With RPBE, we obtain for Ti on the Ni site at the (011) twin boundary in MnP-type NiSi (areal solute density 1/0.66 nm⁻²) (remark: not checked against measurements) a lowest segregation energy, referenced to a substitutional site in bulk NiSi (negative values favour segregation) of -0.30 eV.